PBEsol run on Ru3RhCo3 (R3m) finished: cell volume per atom = 12.2 Å^3/atom
PET-OMAD-S (machine-learned potential) run on AlPd9Zr2 (No. 123), scandium atom occupying a zirconium lattice site, substituted fraction x = 1/4 finished: ΔE_sub = -0.05 eV
MACE-MPA-0 (machine-learned potential) run on PS4Sc4 (No. 87) finished: elastic tensor component C44 = 41.12 GPa, ν (Hill average) = 0.189, longitudinal wave velocity of the polycrystalline aggregate = 6.575 km/s, isotropic aggregate V_S = 4.070 km/s, Debye temperature derived from elastic moduli = 494.7 K
r2SCAN+D3(BJ)-ATM run on Mg5O8Zn3 (No. 139), aluminum atom occupying a magnesium lattice site (site 2 of 2), substituted fraction x = 1/10 finished: ΔE_sub = 1.86 eV
rev-vdW-DF2 run on GeMnRhTi (110) (No. 216), 12.6 Å thick film finished: net magnetization = 0.20 Bohr magnetons per atom
r2SCAN run on Cu3MgNi2 (No. 12) finished: mean density of states in a window of roughly ±0.4 eV centred on E_F = 0.600 states/eV per atom
HSE06 run on BaLa2O6Ru (No. 148), hafnium atom occupying a lanthanum lattice site, substituted fraction x = 1/8 finished: total magnetization of the cell = 7 Bohr magnetons
HSE06 run on Cd2MgS2Se (No. 44), arsenic atom occupying a selenium lattice site, substituted fraction x = 1/5 finished: lattice constant a = 4.099 Å, b lattice parameter = 4.203 Å, c = 17.91 Å, mean distance between the dopant and its 4 nearest neighbours = 2.622 Å, volume change per atom = 0.128 %
HSE06 run on palmierite-type Ba3Nb2O8, silicon atom occupying an oxygen lattice site (2-fold site), substituted fraction x = 1/32 finished: ΔE_sub = 8.05 eV
r2SCAN+SOC run on TaNb5C3 (R3), neutral Ta interstitial, 36-atom cell (remark: doubtful: the average over energy may be far from the value at the Fermi level itself, and can even change the other way) finished: mean density of states in a window of roughly ±0.4 eV centred on E_F = 0.392 states/eV per atom
PET-MAD-S 1.6 (machine-learned potential) run on Al8Ti (No. 139) finished: cell volume per atom = 15.9 Å^3/atom
r2SCAN+rVV10 run on GaNO2Zn2 (No. 36), cadmium atom occupying a gallium lattice site, substituted fraction x = 1/6 finished: total magnetization of the cell = 1 Bohr magnetons, highest spin magnetic moment among all atomic sites = 0.315 Bohr magnetons
PBEsol run on Br6GeScTl (No. 149) (remark: doubtful) finished: electron effective mass m* = 2.63 mₑ
PET-OMat-S (machine-learned potential) run on Cu3Pt4W (No. 139) finished: cell volume per atom = 14.3 Å^3/atom
HSE06 run on ScCoGe, (10-10) film, about 11 Å thick (on the ordered crystal's own axes), with Hf for the outermost Sc (remark: doubtful) finished: net magnetization = 0.42 Bohr magnetons per atom
r2SCAN run on In3PtY4 (No. 123), gold atom occupying a platinum lattice site, substituted fraction x = 1/4 (remark: doubtful) finished: ΔE_sub = 0.65 eV
MACE-MPA-0 (machine-learned potential) run on La2MnPt4Si3 (No. 115), neutral interstitial lanthanum, pure-element reservoirs, 30-atom supercell (remark: not the ground state) finished: formation energy = 3.45 eV
optB88-vdW run on In5La4Y (110) (No. 123), 5.4 Å thick film finished: mean density of states in a window of roughly ±0.2 eV centred on E_F = 0.948 states/eV per atom
r2SCAN+SOC run on SrPt3Ga2 (P6/mmm), neutral Sr vacancy, 36-atom cell finished: mean density of states in a window of roughly ±0.4 eV centred on E_F = 0.306 states/eV per atom
HSE06 run on CaCl2O2Pb2 (No. 12) finished: calculated E_g (direct) = 3.530 eV
HSE06 run on AgCs4Cu3O4 (No. 42) finished: formation energy = -0.92 eV atom⁻¹
LDA run on BaIr2Sn2, (010) film, about 12 Å thick (on the ordered crystal's own axes) finished: mean density of states in a window of roughly ±0.2 eV centred on E_F = 0.541 states/eV per atom
LDA run on AgAu3C8K4 (No. 69) (remark: doubtful: it includes the strain energy of another functional's geometry) finished: mixing enthalpy with respect to P42/mmc KAgC2 and P42/mmc KAuC2 = -3.239 meV atom⁻¹
LDA run on MgPb2S3 (001) (No. 71), 12.2 Å thick film finished: calculated E_g (direct) = 1.211 eV
PBEsol+DMFT run on CsCl-type InRh (No. 221) finished: largest persistent d-electron local moment in the paramagnet = 0.083 Bohr magnetons, largest equal-time local magnetic moment of any d shell = 1.143 Bohr magnetons, effective mass enhancement = 1.137
PBEsol run on La2O3 (No. 12), fluorine atom occupying an oxygen lattice site (6-fold site), -1% biaxial strain in the (11-20) plane, 1/18 doping finished: lattice constant a = 6.695 Å, b lattice parameter = 3.974 Å, c = 5.976 Å, mean distance between the dopant and its 6 nearest neighbours = 2.789 Å, volume change per atom = 0.741 %
PBEsol run on Bi2CaO6Sn (No. 146), titanium atom occupying a tin lattice site, substituted fraction x = 1/4 finished: ΔE_sub = -4.20 eV
r2SCAN+D3(BJ) run on BrOYb (No. 129) (remark: doubtful) finished: formation energy = -2.80 eV atom⁻¹
r2SCAN run on Ga3N2P (P3m1) finished: mean density of states in a window of roughly ±0.2 eV centred on E_F = 0.057 states/eV per atom
vdW-DF-cx run on Al2NiTi (11-20) (No. 156), 8.4 Å thick film finished: mean density of states in a window of roughly ±0.2 eV centred on E_F = 0.782 states/eV per atom
r2SCAN run on Co3GaTi2 (10-10) (No. 164), 10.6 Å thick film (remark: doubtful) finished: mean nearest-neighbor separation = 2.469 Å, slab thickness d between the centres of the outermost atoms = 9.447 Å, min. internuclear distance = 2.409 Å
MVS run on CHf4N (No. 109) finished: mean density of states in a window of roughly ±0.4 eV centred on E_F = 0.384 states/eV per atom